SbAs3O4F4 [P1]
functional: r²SCAN+D3(BJ)
volume: 17 Å³ per atom

V3Ta2HfC6 [P4/mmm, #123]
functional: HISS
volume: 10 Å³ per atom